{"compound": "CdI2-type NiO2", "system": "-1.5% biaxial strain in the (0001) plane", "method": "r2SCAN+rVV10", "volume [Å³/atom]": 9.5}